DFT results

1. Zn(SH)Br (P63mc): G0W0@r²SCAN, before the exciton theoretical E_g (G0W0, no excitonic correction) 4.84 eV
2. CsDy(C2O4)(SO4)·H2O (P2_1/c): G0W0@r²SCAN, before the exciton (remark: 4f levels left out) theoretical E_g (G0W0, no excitonic correction) 7.31 eV
3. CaFe2O4-type CaGa2O4: G0W0@r²SCAN, before the exciton theoretical E_g (G0W0, no excitonic correction) 5.70 eV
4. Sc3InS6 (R3): G0W0@r²SCAN, before the exciton theoretical E_g (G0W0, no excitonic correction) 2.76 eV
5. YSc3O6 (Ia-3): G0W0@r²SCAN, before the exciton theoretical E_g (G0W0, no excitonic correction) 6.25 eV
6. InVO4 (Cmcm): G0W0@r²SCAN, before the exciton theoretical E_g (G0W0, no excitonic correction) 5.37 eV
7. Ag3InF6 (P21/c): G0W0@r²SCAN, before the exciton theoretical E_g (G0W0, no excitonic correction) 3.68 eV
8. YAlSiO5 (Pbam): G0W0@r²SCAN, before the exciton theoretical E_g (G0W0, no excitonic correction) 7.55 eV
9. Sc3GaO6 (R-3): G0W0@r²SCAN, before the exciton theoretical E_g (G0W0, no excitonic correction) 7.14 eV
10. ordered Cd0.25Zn0.75S (P-43m): G0W0@r²SCAN, before the exciton theoretical E_g (G0W0, no excitonic correction) 3.27 eV
11. Mg2Ge3O8 (P6_3mc): G0W0@r²SCAN, before the exciton theoretical E_g (G0W0, no excitonic correction) 5.84 eV
12. Ca2Ge3O8 (C2/m): G0W0@r²SCAN, before the exciton theoretical E_g (G0W0, no excitonic correction) 5.86 eV
13. Mg2ZnO3 (P-3m1): G0W0@r²SCAN, before the exciton theoretical E_g (G0W0, no excitonic correction) 5.93 eV
14. Ti3SnO8 (P2): G0W0@r²SCAN, before the exciton theoretical E_g (G0W0, no excitonic correction) 4.16 eV
15. monoclinic ZrO2 (P21/c): G0W0@r²SCAN, before the exciton theoretical E_g (G0W0, no excitonic correction) 5.57 eV
16. Ag2ZnSiTe4 (I-4): G0W0@r²SCAN, before the exciton theoretical E_g (G0W0, no excitonic correction) 1.68 eV
17. LiAlTe2 (I-42d): G0W0@r²SCAN, before the exciton theoretical E_g (G0W0, no excitonic correction) 3.74 eV
18. beta-Ga2O3 (C2/m): G0W0@r²SCAN, before the exciton theoretical E_g (G0W0, no excitonic correction) 4.85 eV
19. ordered GaAl2O5 (Pnnm): G0W0@r²SCAN, before the exciton theoretical E_g (G0W0, no excitonic correction) 6.98 eV
20. ZrGe2O6 (C2/c): G0W0@r²SCAN, before the exciton theoretical E_g (G0W0, no excitonic correction) 6.99 eV
21. KLaTiO4 (P4/nmm): G0W0@r²SCAN, before the exciton theoretical E_g (G0W0, no excitonic correction) 4.70 eV
22. Te2O3F2 (P-1): G0W0@r²SCAN, before the exciton theoretical E_g (G0W0, no excitonic correction) 5.34 eV
23. inverse spinel Zn2SnO4 (Imma): G0W0@r²SCAN, before the exciton theoretical E_g (G0W0, no excitonic correction) 3.23 eV
24. thenardite-type Cd2SiO4: G0W0@r²SCAN, before the exciton theoretical E_g (G0W0, no excitonic correction) 3.80 eV